When an O atom (bonded to 1 In, 1 Ga and 1 Zn at 1.85 to 2.19 Å) in InGaZnO₄ in a low-density amorphous state at 4.75 g/cm³ (defect-free, quenched sample 1) is calculated with LAK on r2SCAN geometries (remark: such values missed their lab check; a learned potential made the glass), the oxygen-17 quadrupolar coupling C_Q is 4.47 MHz.